| Crystal | Symmetry | Method | Computed minimum direct band gap [eV] | Computed fundamental gap including spin–orbit effects [eV] |
|---|---|---|---|---|
| La<sub>2</sub>TiN<sub>3</sub> | Immm | r²SCAN | 0.52 | 0.37 |